Calculated properties

Calculations on the tetragonal Co3NiPt4(100) surface (space group I4/mmm) (9.4 Å film) with r2SCAN yield an E_surf of 2.2 J m-2.